LAK on r²SCAN geometries predicts that a Zn atom (bonded to 4 O; 2.31 Å from the defect) at interstitial H (charge +1; as a hydroxyl; nearest metals Zn at 2.3 Å, Zn at 2.5 Å, In at 2.5 Å, In at 2.6 Å and In at 2.8 Å) in amorphous InGaZnO4 (remark: such values missed their lab check; a learned potential made the glass) has a ⁶⁷Zn quadrupolar coupling constant C_Q of 28.5 MHz.